DFT results

crystal & case & method & remark & result \\
\hline
Si–Si bond cleavage in the silicon cluster model SiH2(SiH3)-SiH3 by OH⁻ in the presence of N(CH3)4⁺ in aqueous solution & extra explicit H2O: 3, etchant: 1 mol/L, preassociated, mechanism: associative & r2SCAN-D4/SMD//B3LYP-D4 & this method missed its lab check & Gibbs energy of the reactant complex relative to the separated reactants (25 °C) 32.2 kJ/mol; Gibbs energy of the first transition state relative to the separated reactants (Si-O forms, 25 °C) 49.4 kJ/mol; Gibbs energy of the first intermediate relative to the separated reactants (adduct, 25 °C) 32.8 kJ/mol; Gibbs energy of the second intermediate relative to the separated reactants (with the bond broken and a new group on the center, 25 °C) 38.1 kJ/mol; Gibbs energy of the product complex relative to the separated reactants (25 °C) -61.7 kJ/mol \\
Pd at the Σ3 (112)[1-10] symmetric tilt grain boundary in bcc Mo & one solute atom per 0.73 nm² & DFT-r2SCAN & not checked against measurements & free-surface segregation energy from a substitutional site in bulk Mo (negative if bound) (solute left where the cleavage finds it) -1.40 eV \\
fluorinated monoclinic HfO2(-111) surface at a F coverage of 18.3 nm⁻² & ligand transfer F* + SiCl2(CH3)2 → Cl* + SiFCl(CH3)2, which hands Cl to a top Hf atom (originally bonded to 5 F and 3 O), cell area 1.31 nm² & r2SCAN+rVV10 & this method missed its lab check on barriers; a lower path may exist; the starting site has a lower form; the surface is metastable, as it has a lower form & activation barrier (from the adsorbed state) 1.38 eV; transition-state energy (relative to the separated reactants) 0.81 eV; reverse barrier (from an intermediate) 0.69 eV \\
gas-phase reaction GeMe3(iBu) → GeHMe3 + Me2C=CH2 & - & ωB97M-V//PBE0-D3(BJ) & not checked against measurements & reaction enthalpy at 298 K 95.8 kJ/mol; Gibbs energy of reaction at 298 K and 1 bar 48 kJ/mol; Gibbs energy of reaction at 500 K and 1 bar 13 kJ/mol; Gibbs energy of reaction at 700 K and 1 bar -21 kJ/mol \\
free-standing (100) film of 2 cation layers cut from body-centred tetragonal (P42/mnm) AlN & orientation given in the axes of a 5.3 × 5.3 × 3.1 Å cell, both faces clean & r2SCAN+rVV10 & not checked against measurements; the film left that phase as it relaxed, and what it became depends on the search & mean bond length in cation layer 1 (counted from the surface, mean of both faces) 1.788 Å \\
4H-CSi & Si on the C site (SiC), 4H polytype, charge +1, spin 1/2, on the quasi-cubic site of C, about C1 symmetry, nucleus: Si with 4 C at 1.88 to 1.91 Å, 4.8 Å from the atom with the most spin & DD-PBE0 on HSE06 geometries & - & net spin on the atom (in its Voronoi cell) 0.016 electrons \\
Ru(0001) (clean surface) & reaction MoO2Cl2 → MoOCl2* + O* at a full inhibitor layer of trimethoxy(propyl)silane (bound by Si(nPr)(OMe)3 → SiC6H15O3* + ½ H2; 1.9 per nm²), lateral cell area 1.57 nm², under 10 Pa of gas & transition-state theory on r2SCAN+rVV10 & not checked against measurements; from a constrained structure, not a true saddle; the adsorbed precursor is ionized, so this holds only at about one per cell; the inhibitors move aside, over an unknown barrier; the product can fall back, so it assumes a further step that takes 1 s; the top may be a constrained point on the way into the layer; with estimated vibrations & log10 of the net rate per site in s⁻¹, ignoring competing reactions (250 °C) 4.2; log10 of the net rate per site in s⁻¹, ignoring competing reactions (400 °C) 4.2; log10 of the net rate per site in s⁻¹, ignoring competing reactions (550 °C) 3.1 \\
a-InGaZnO (In:Ga:Zn = 1:1:4) & O atom (neighbours Ga at 1.92 Å (which has 4 O), Zn at 1.98 Å (3 O), In at 2.13 Å (5 O); 2.26 Å from the defect) at an O vacancy holding one H (charge 0; as H on metal; the missing O was bonded to 2 Ga and 2 Zn; nearest metals Zn at 1.4 Å, Ga at 1.9 Å, Ga at 2.3 Å, Zn at 2.6 Å and Zn at 3.0 Å) & DFT-r2SCAN & a learned potential made the glass; this form is never the stable one in HSE06 & net s spin on the atom (in its PAW sphere) 0.002 electrons; net p spin on the atom (in its PAW sphere) 0.066 electrons \\
SnCl4 on unpassivated, bare Cu(111) & coverage 1.14 per nm², reacted: split into SnCl2 (on Cu) and 2 × Cl (on Cu), 2 Sn-Cl bonds opened & r2SCAN+rVV10 & this method missed its lab check & reactive adsorption energy from the gas (negative if exothermic) -3.73 eV \\
the aqueous cleavage of the Ge-O bond of GeH2(SiH3)-OH (a cluster model of SiGe) by HF2⁻ & 3 further explicit waters, etchant at 1 mol/L, associative path & B3LYP-D4/C-PCM & this method missed its lab check & Gibbs energy rise at 25 °C (between the two points that set ωB97M-V's barrier) 50.5 kJ/mol \\
the reaction Al(Me-amd)(CH3)* → Al(CH3)* + Me-amd* on Ni(111) & Me-amd: N,N'-dimethylacetamidinate & rev-vdW-DF2 & this method puts whole depositions too far uphill & reaction energy (each species adsorbed separately) 0.23 eV \\
reaction of HF2⁻(aq) with the low-k SiOCH model cluster Si(CH3)(OH)2-OH that cleaves the Si–O bond & associative attack at 1 molar etchant, with 3 more water molecules included explicitly & LC-ωPBE-D3(BJ)/SMD//B3LYP-D4 & this method missed its lab check; the change with temperature is unreliable & log10 of the Eyring rate per bond in s⁻¹ (80 °C, 1 mol/L of etchant) 0.8 \\